Simulation summary

When triclinic V<sub>2</sub>S<sub>3</sub> (P-1) is calculated with DFT (r2SCAN), the ratio of bulk to shear moduli (K/G) is 1.35, the longitudinal elastic wave velocity (v<sub>l</sub>) is 6.16 km s⁻¹, the shear wave velocity is 3.76 km s⁻¹, the average speed of sound is 4.15 km s⁻¹, the Debye temperature T<sub>D</sub> is 478 K and the glass limit of κ<sub>lat</sub> is 1.1 W m-1 K-1. When orthorhombic Sn<sub>2</sub>IrSc (Cmcm) is calculated with DFT (r2SCAN) (remark: metallic, and in good metals electrons carry most of the heat), the ratio of bulk to shear moduli (K/G) is 3.06, the longitudinal elastic wave velocity (v<sub>l</sub>) is 4.24 km s⁻¹, the shear wave velocity is 2.02 km s⁻¹, the average speed of sound is 2.28 km s⁻¹, the Debye temperature T<sub>D</sub> is 248 K and the glass limit of κ<sub>lat</sub> is 0.62 W m-1 K-1. When cubic Ca<sub>6</sub>SbO<sub>8</sub> (Fm-3m) is calculated with DFT (r2SCAN) (remark: metallic, and in good metals electrons carry most of the heat), the ratio of bulk to shear moduli (K/G) is 1.55, the longitudinal elastic wave velocity (v<sub>l</sub>) is 7.21 km s⁻¹, the shear wave velocity is 4.24 km s⁻¹, the average speed of sound is 4.70 km s⁻¹, the Debye temperature T<sub>D</sub> is 573 K and the glass limit of κ<sub>lat</sub> is 1.5 W m-1 K-1. We ran DFT (r2SCAN) on tetragonal Fe<sub>6</sub>VGe (P4/mmm) (remark: metallic, and in good metals electrons carry most of the heat) and found that its ratio of bulk to shear moduli (K/G) is 2.32, its longitudinal elastic wave velocity (v<sub>l</sub>) is 5.21 km s⁻¹, its shear wave velocity is 2.72 km s⁻¹, its average speed of sound is 3.05 km s⁻¹, its Debye temperature T<sub>D</sub> is 396 K and its glass limit of κ<sub>lat</sub> is 1.1 W m-1 K-1. When monoclinic Sn<sub>2</sub>CaBr<sub>6</sub> (C2/m) is calculated with r2SCAN+rVV10, the ratio of bulk to shear moduli (K/G) is 1.93, the longitudinal elastic wave velocity (v<sub>l</sub>) is 2.71 km s⁻¹, the shear wave velocity is 1.50 km s⁻¹, the average speed of sound is 1.67 km s⁻¹, the Debye temperature T<sub>D</sub> is 159 K and the glass limit of κ<sub>lat</sub> is 0.32 W m-1 K-1. When rhombohedral Sc<sub>8</sub>GeSe<sub>4</sub>S<sub>3</sub> (R-3m) is calculated with DFT (r2SCAN) (remark: metallic, and in good metals electrons carry most of the heat), the ratio of bulk to shear moduli (K/G) is 1.62, the longitudinal elastic wave velocity (v<sub>l</sub>) is 6.08 km s⁻¹, the shear wave velocity is 3.54 km s⁻¹, the average speed of sound is 3.93 km s⁻¹, the Debye temperature T<sub>D</sub> is 435 K and the glass limit of κ<sub>lat</sub> is 1.0 W m-1 K-1. When LaSc2P3 (P-3m1) is calculated with DFT (r2SCAN) (remark: metallic, and in good metals electrons carry most of the heat), the ratio of bulk to shear moduli (K/G) is 1.59, the longitudinal elastic wave velocity (v<sub>l</sub>) is 6.34 km s⁻¹, the shear wave velocity is 3.71 km s⁻¹, the average speed of sound is 4.11 km s⁻¹, the Debye temperature T<sub>D</sub> is 439 K and the glass limit of κ<sub>lat</sub> is 0.99 W m-1 K-1. When orthorhombic ordered Hf<sub>0.5</sub>Zr<sub>0.5</sub>Si<sub>2</sub> (Amm2) is calculated with DFT (r2SCAN) (remark: metallic, and in good metals electrons carry most of the heat), the ratio of bulk to shear moduli (K/G) is 1.31, the longitudinal elastic wave velocity (v<sub>l</sub>) is 6.47 km s⁻¹, the shear wave velocity is 3.98 km s⁻¹, the average speed of sound is 4.39 km s⁻¹, the Debye temperature T<sub>D</sub> is 514 K and the glass limit of κ<sub>lat</sub> is 1.2 W m-1 K-1. When monoclinic C<sub>8</sub>H<sub>4</sub>N<sub>8</sub>Tl<sub>2</sub> (C2/c) is calculated with r2SCAN+rVV10, the ratio of bulk to shear moduli (K/G) is 3.52, the longitudinal elastic wave velocity (v<sub>l</sub>) is 2.74 km s⁻¹, the shear wave velocity is 1.24 km s⁻¹, the average speed of sound is 1.40 km s⁻¹, the Debye temperature T<sub>D</sub> is 182 K and the glass limit of κ<sub>lat</sub> is 0.56 W m-1 K-1. We ran r2SCAN+rVV10 on NaCeSe2 (R-3m) and found that its ratio of bulk to shear moduli (K/G) is 1.60, its longitudinal elastic wave velocity (v<sub>l</sub>) is 3.82 km s⁻¹, its shear wave velocity is 2.23 km s⁻¹, its average speed of sound is 2.48 km s⁻¹, its Debye temperature T<sub>D</sub> is 245 K and its glass limit of κ<sub>lat</sub> is 0.51 W m-1 K-1. When Sc12AgAl3 (P4/mmm) is calculated with DFT (r2SCAN) (remark: metallic, and in good metals electrons carry most of the heat), the ratio of bulk to shear moduli (K/G) is 1.77, the longitudinal elastic wave velocity (v<sub>l</sub>) is 5.74 km s⁻¹, the shear wave velocity is 3.26 km s⁻¹, the average speed of sound is 3.62 km s⁻¹, the Debye temperature T<sub>D</sub> is 386 K and the glass limit of κ<sub>lat</sub> is 0.87 W m-1 K-1. We ran DFT (r2SCAN) on MgAl2SnO6 (R3) and found that its ratio of bulk to shear moduli (K/G) is 1.72, its longitudinal elastic wave velocity (v<sub>l</sub>) is 8.48 km s⁻¹, its shear wave velocity is 4.85 km s⁻¹, its average speed of sound is 5.39 km s⁻¹, its Debye temperature T<sub>D</sub> is 753 K and its glass limit of κ<sub>lat</sub> is 2.2 W m-1 K-1. We ran DFT (r2SCAN) on Ca3AlP3 (Cmce) and found that its ratio of bulk to shear moduli (K/G) is 1.94, its longitudinal elastic wave velocity (v<sub>l</sub>) is 6.38 km s⁻¹, its shear wave velocity is 3.53 km s⁻¹, its average speed of sound is 3.93 km s⁻¹, its Debye temperature T<sub>D</sub> is 409 K and its glass limit of κ<sub>lat</sub> is 0.91 W m-1 K-1. We ran DFT (r2SCAN) on hexagonal In<sub>3</sub>MnLa<sub>3</sub>Ge<sub>2</sub> (P-62m) (remark: metallic, and in good metals electrons carry most of the heat) and found that its ratio of bulk to shear moduli (K/G) is 1.62, its longitudinal elastic wave velocity (v<sub>l</sub>) is 4.12 km s⁻¹, its shear wave velocity is 2.40 km s⁻¹, its average speed of sound is 2.66 km s⁻¹, its Debye temperature T<sub>D</sub> is 270 K and its glass limit of κ<sub>lat</sub> is 0.58 W m-1 K-1. When SrAu2Ga5 (C2/m) is calculated with DFT (r2SCAN) (remark: metallic, and in good metals electrons carry most of the heat), the ratio of bulk to shear moduli (K/G) is 2.50, the longitudinal elastic wave velocity (v<sub>l</sub>) is 3.51 km s⁻¹, the shear wave velocity is 1.79 km s⁻¹, the average speed of sound is 2.01 km s⁻¹, the Debye temperature T<sub>D</sub> is 220 K and the glass limit of κ<sub>lat</sub> is 0.53 W m-1 K-1. We ran r2SCAN+U on MgVP2O7 (C2) and found that its ratio of bulk to shear moduli (K/G) is 1.86, its longitudinal elastic wave velocity (v<sub>l</sub>) is 8.10 km s⁻¹, its shear wave velocity is 4.54 km s⁻¹, its average speed of sound is 5.05 km s⁻¹, its Debye temperature T<sub>D</sub> is 677 K and its glass limit of κ<sub>lat</sub> is 1.9 W m-1 K-1. We ran r2SCAN+rVV10 on orthorhombic LaPb<sub>6</sub>O<sub>7</sub>Br (Cmcm) and found that its ratio of bulk to shear moduli (K/G) is 1.83, its longitudinal elastic wave velocity (v<sub>l</sub>) is 2.53 km s⁻¹, its shear wave velocity is 1.42 km s⁻¹, its average speed of sound is 1.58 km s⁻¹, its Debye temperature T<sub>D</sub> is 171 K and its glass limit of κ<sub>lat</sub> is 0.40 W m-1 K-1. We ran DFT (r2SCAN) on tetragonal SnGaPt<sub>6</sub> (P4/mmm) (remark: metallic, and in good metals electrons carry most of the heat) and found that its ratio of bulk to shear moduli (K/G) is 3.07, its longitudinal elastic wave velocity (v<sub>l</sub>) is 4.28 km s⁻¹, its shear wave velocity is 2.04 km s⁻¹, its average speed of sound is 2.29 km s⁻¹, its Debye temperature T<sub>D</sub> is 273 K and its glass limit of κ<sub>lat</sub> is 0.74 W m-1 K-1. When orthorhombic BiK<sub>2</sub>F<sub>5</sub> (Pnma) is calculated with DFT (r2SCAN), the ratio of bulk to shear moduli (K/G) is 2.09, the longitudinal elastic wave velocity (v<sub>l</sub>) is 3.28 km s⁻¹, the shear wave velocity is 1.77 km s⁻¹, the average speed of sound is 1.98 km s⁻¹, the Debye temperature T<sub>D</sub> is 227 K and the glass limit of κ<sub>lat</sub> is 0.57 W m-1 K-1. We ran r2SCAN+rVV10 on monoclinic ordered La<sub>3</sub>AsTe<sub>0.5</sub>S<sub>1.5</sub> (C2/m) (remark: metallic, and in good metals electrons carry most of the heat) and found that its ratio of bulk to shear moduli (K/G) is 1.81, its longitudinal elastic wave velocity (v<sub>l</sub>) is 4.70 km s⁻¹, its shear wave velocity is 2.65 km s⁻¹, its average speed of sound is 2.95 km s⁻¹, its Debye temperature T<sub>D</sub> is 289 K and its glass limit of κ<sub>lat</sub> is 0.60 W m-1 K-1. We ran DFT (r2SCAN) on monoclinic Pt<sub>2</sub>Mg<sub>3</sub>Si<sub>4</sub> (C2/m) (remark: metallic, and in good metals electrons carry most of the heat) and found that its ratio of bulk to shear moduli (K/G) is 2.69, its longitudinal elastic wave velocity (v<sub>l</sub>) is 4.87 km s⁻¹, its shear wave velocity is 2.43 km s⁻¹, its average speed of sound is 2.72 km s⁻¹, its Debye temperature T<sub>D</sub> is 316 K and its glass limit of κ<sub>lat</sub> is 0.82 W m-1 K-1. When monoclinic Fe<sub>2</sub>VTaSb<sub>2</sub> (Pm) is calculated with DFT (r2SCAN), the ratio of bulk to shear moduli (K/G) is 1.72, the longitudinal elastic wave velocity (v<sub>l</sub>) is 4.91 km s⁻¹, the shear wave velocity is 2.81 km s⁻¹, the average speed of sound is 3.12 km s⁻¹, the Debye temperature T<sub>D</sub> is 363 K and the glass limit of κ<sub>lat</sub> is 0.90 W m-1 K-1. When trigonal Ga<sub>5</sub>PdLa<sub>3</sub>O<sub>14</sub> (P321) is calculated with DFT (r2SCAN), the ratio of bulk to shear moduli (K/G) is 3.10, the longitudinal elastic wave velocity (v<sub>l</sub>) is 5.82 km s⁻¹, the shear wave velocity is 2.76 km s⁻¹, the average speed of sound is 3.11 km s⁻¹, the Debye temperature T<sub>D</sub> is 392 K and the glass limit of κ<sub>lat</sub> is 1.1 W m-1 K-1. We ran r2SCAN+rVV10 on ReTe2 (P-1) and found that its ratio of bulk to shear moduli (K/G) is 1.47, its longitudinal elastic wave velocity (v<sub>l</sub>) is 2.99 km s⁻¹, its shear wave velocity is 1.78 km s⁻¹, its average speed of sound is 1.97 km s⁻¹, its Debye temperature T<sub>D</sub> is 199 K and its glass limit of κ<sub>lat</sub> is 0.42 W m-1 K-1. When cubic Zn<sub>4</sub>Ni<sub>4</sub>Ca<sub>3</sub> (I-43m) is calculated with DFT (r2SCAN) (remark: metallic, and in good metals electrons carry most of the heat), the ratio of bulk to shear moduli (K/G) is 2.53, the longitudinal elastic wave velocity (v<sub>l</sub>) is 4.79 km s⁻¹, the shear wave velocity is 2.44 km s⁻¹, the average speed of sound is 2.73 km s⁻¹, the Debye temperature T<sub>D</sub> is 311 K and the glass limit of κ<sub>lat</sub> is 0.79 W m-1 K-1. When Sr7H12Br2 (P-6) is calculated with DFT (r2SCAN), the ratio of bulk to shear moduli (K/G) is 1.39, the longitudinal elastic wave velocity (v<sub>l</sub>) is 4.53 km s⁻¹, the shear wave velocity is 2.75 km s⁻¹, the average speed of sound is 3.03 km s⁻¹, the Debye temperature T<sub>D</sub> is 354 K and the glass limit of κ<sub>lat</sub> is 0.85 W m-1 K-1. We ran DFT (r2SCAN) on rhombohedral Ni<sub>3</sub>Co (R-3m) (remark: metallic, and in good metals electrons carry most of the heat) and found that its ratio of bulk to shear moduli (K/G) is 2.06, its longitudinal elastic wave velocity (v<sub>l</sub>) is 6.30 km s⁻¹, its shear wave velocity is 3.42 km s⁻¹, its average speed of sound is 3.82 km s⁻¹, its Debye temperature T<sub>D</sub> is 518 K and its glass limit of κ<sub>lat</sub> is 1.5 W m-1 K-1. We ran DFT (r2SCAN) on Hf3Ni7Si4 (C2/m) (remark: metallic, and in good metals electrons carry most of the heat) and found that its ratio of bulk to shear moduli (K/G) is 1.99, its longitudinal elastic wave velocity (v<sub>l</sub>) is 5.82 km s⁻¹, its shear wave velocity is 3.19 km s⁻¹, its average speed of sound is 3.55 km s⁻¹, its Debye temperature T<sub>D</sub> is 450 K and its glass limit of κ<sub>lat</sub> is 1.2 W m-1 K-1. When monoclinic Tb<sub>2</sub>O<sub>3</sub> (C2/m) is calculated with DFT (r2SCAN), the ratio of bulk to shear moduli (K/G) is 2.29, the longitudinal elastic wave velocity (v<sub>l</sub>) is 5.34 km s⁻¹, the shear wave velocity is 2.80 km s⁻¹, the average speed of sound is 3.14 km s⁻¹, the Debye temperature T<sub>D</sub> is 388 K and the glass limit of κ<sub>lat</sub> is 1.1 W m-1 K-1. We ran DFT (r2SCAN) on tetragonal Pd<sub>8</sub>Hf (I4/mmm) (remark: metallic, and in good metals electrons carry most of the heat) and found that its ratio of bulk to shear moduli (K/G) is 3.11, its longitudinal elastic wave velocity (v<sub>l</sub>) is 4.62 km s⁻¹, its shear wave velocity is 2.19 km s⁻¹, its average speed of sound is 2.47 km s⁻¹, its Debye temperature T<sub>D</sub> is 296 K and its glass limit of κ<sub>lat</sub> is 0.81 W m-1 K-1. We ran DFT (r2SCAN) on orthorhombic WLa<sub>2</sub>O<sub>6</sub> (P2<sub>1</sub>2<sub>1</sub>2<sub>1</sub>) and found that its ratio of bulk to shear moduli (K/G) is 2.52, its longitudinal elastic wave velocity (v<sub>l</sub>) is 5.12 km s⁻¹, its shear wave velocity is 2.61 km s⁻¹, its average speed of sound is 2.93 km s⁻¹, its Debye temperature T<sub>D</sub> is 354 K and its glass limit of κ<sub>lat</sub> is 0.95 W m-1 K-1. When trigonal Al<sub>2</sub>K<sub>2</sub>Sb<sub>2</sub>O<sub>7</sub> (P-3m1) is calculated with DFT (r2SCAN), the ratio of bulk to shear moduli (K/G) is 1.95, the longitudinal elastic wave velocity (v<sub>l</sub>) is 4.91 km s⁻¹, the shear wave velocity is 2.71 km s⁻¹, the average speed of sound is 3.02 km s⁻¹, the Debye temperature T<sub>D</sub> is 349 K and the glass limit of κ<sub>lat</sub> is 0.87 W m-1 K-1.